Simulation summary

## ordered Ba0.75Sr0.25VO3 (Pmmm)
r2SCAN results
total magnetic moment per atom: 0.09 μB/atom

## Fe2Co2PdNi3 (Pmm2)
LDA (VWN) results
total magnetic moment per atom: 1.37 μB/atom

## ordered TaZr0.5Ti0.5O4 (Pmm2)
PBEsol results
remark: doubtful
total magnetic moment per atom: 0.16 μB/atom

## SrYCoO4 (Cmmm), ordered Amm2 structure with 67% unlike-atom pairs
r2SCAN results
total magnetic moment per atom: 0.28 μB/atom

## NiAg (R-3m), at 1.5 GPa
PBEsol results
total magnetic moment per atom: 0.14 μB/atom

## GdLiAl3 (I4mm)
PW91 results
total magnetic moment per atom: 1.41 μB/atom

## Y6Mn7Al16 (I4/mmm)
PBE results
total magnetic moment per atom: 0.02 μB/atom

## MnTe (P6_3/mmc), (0001) plane strained biaxially by +3.6%
TPSS results
total magnetic moment per atom: 0.00 μB/atom

## FeAl (Pm-3m), -1.2% biaxial strain in the (001) plane
PBE results
total magnetic moment per atom: 0.35 μB/atom

## MnFeP2Se6, 2D slab
PBEsol results
total magnetic moment per atom: 0.50 μB/atom

## SrFe2P4O14 (P-1), FM
r2SCAN results
total magnetic moment per atom: 0.48 μB/atom

## CdCu3SnSiO8 (R3m), -1% biaxial strain in the (0001) plane
HSE06 results
total magnetic moment per atom: 0.21 μB/atom